Calculated properties

1. In2PSb in R3m: PET-OMAD-S (machine-learned potential) Hill-averaged shear modulus GH 20.83 GPa, polycrystalline Young's modulus (Hill) 54.83 GPa, elastic stiffness coefficient c11 81.39 GPa, elastic stiffness coefficient c12 33.79 GPa, elastic stiffness coefficient c13 31.38 GPa, elastic stiffness coefficient c33 92.06 GPa
2. In2AlSb2As in P3m1: DFT (PBEsol) Hill-averaged shear modulus GH 23.80 GPa, polycrystalline Young's modulus (Hill) 61.59 GPa, elastic stiffness coefficient c11 85.09 GPa, elastic stiffness coefficient c12 35.62 GPa, elastic stiffness coefficient c13 28.29 GPa, elastic stiffness coefficient c33 93.73 GPa
3. In2AlAs3 in I-4m2: DFT (PBE) Hill-averaged shear modulus GH 29.18 GPa, polycrystalline Young's modulus (Hill) 74.17 GPa, elastic stiffness coefficient c11 99.14 GPa, elastic stiffness coefficient c12 22.70 GPa, elastic stiffness coefficient c13 40.58 GPa, elastic stiffness coefficient c33 79.32 GPa
4. SnGeSi4N8 in Pm: SevenNet-0 (machine-learned potential) Hill-averaged shear modulus GH 76.00 GPa, polycrystalline Young's modulus (Hill) 199.3 GPa